WInO4 in P21/c, #14 / DFT-PBEsol (remark: without LO-TO splitting) / highest phonon wavenumber at q = 0 (without LO–TO splitting): 763 cm⁻¹
barium magnesium disilicate (Ba2MgSi2O7) in C2/c, #15, substitutional iron on the silicon site, 1 of 8 replaced / DFT (r2SCAN) (remark: doubtful) / calculated largest energy gap near the Fermi level: 1.233 eV [experiment: Ba2MgSi2O7 (phase not stated): band gap = 7.44 eV (approximate, host of Eu-doped phosphor, photoluminescence excitation)]
TaSn2S3TeSe2 in Cm, #8 / DFT (LDA) (remark: doubtful: the average over energy may be far from the value at the Fermi level itself, and can even change the other way) / mean density of states in a window of roughly ±0.4 eV centred on EF: 0.377 states/eV per atom
TiRh5Zn2 in I4/mmm, neutral Rh vacancy (next to 8 Rh and 4 Ti), 32-atom cell / r2SCAN+SOC / mean density of states in a window of roughly ±0.4 eV centred on EF: 0.719 states/eV per atom
In5SnSb3Te in P1, #1, substitutional magnesium on the indium site (site 5 of 5), 1 of 15 replaced / DFT (r2SCAN) / a: 6.542 Å / cell parameter along the b axis: 8.068 Å / cell length c: 8.063 Å / avg. dopant–NN distance (4 neighbors): 2.820 Å / atomic volume change ΔΩ/Ω0: -0.622 %
BiAs3 in R-3m, #166 / hybrid DFT (HSE06) (remark: doubtful: it includes the strain energy of another functional's geometry) / enthalpy of formation: 0.02 eV per atom
RbNaPtAs2 in C2/c, #15, neutral arsenic self-interstitial, 30-atom host supercell / DFT (r2SCAN) / maximum host-atom displacement Δr_max: 0.664 Å
HfNb2C2 in C2/m, #12, substitutional yttrium on the hafnium site, 1 of 7 replaced / hybrid DFT (HSE06) / mean density of states in a window of roughly ±0.4 eV centred on EF: 0.263 states/eV per atom
CrVO4-type indium phosphate, substitutional germanium on the indium site, 1 of 6 replaced / WC / total spin moment ms of the cell: 0.916 μB / largest local magnetic moment (spin contribution): 0.312 μB
Y4BiP3S4 in I-42m, #121 / DFT-PBEsol / enthalpy of formation: -1.57 eV per atom
Ag2CuSbS4 in I-42m, Se substituting for S, 1 in 16 / optPBE-vdW (remark: doubtful: the average over energy may be far from the value at the Fermi level itself, and can even change the other way) / mean density of states in a window of roughly ±0.4 eV centred on EF: 0.225 states/eV per atom
Mg14MnBi in P-6m2 / GAM / mean density of states in a window of roughly ±0.4 eV centred on EF: 0.485 states/eV per atom / spin polarization near EF: -13.33 % / largest local magnetic moment (spin contribution): 4.151 μB